Calculated properties

BaSr2MgSi2O8 (space group P-3m1) was studied in G0W0 with the Bethe-Salpeter equation (from r²SCAN), where its lowest direct exciton energy (G0W0+BSE) equals 7.43 eV and its theoretical excitonic binding energy entering the optical bandgap equals 0.61 eV.
ilmenite MgSnO3 was studied in G0W0 with the Bethe-Salpeter equation (from r²SCAN), where its lowest direct exciton energy (G0W0+BSE) equals 5.20 eV and its theoretical excitonic binding energy entering the optical bandgap equals 0.34 eV.
ZrGeO4 (space group I41/a) was studied in G0W0 with the Bethe-Salpeter equation (from r²SCAN), where its lowest direct exciton energy (G0W0+BSE) equals 5.78 eV and its theoretical excitonic binding energy entering the optical bandgap equals 0.70 eV.
Na3BiO4 (space group P2/c) was studied in G0W0 with the Bethe-Salpeter equation (from r²SCAN), where its lowest direct exciton energy (G0W0+BSE) equals 2.68 eV and its E_b (lowest singlet exciton, G0W0 QP levels) equals 0.66 eV.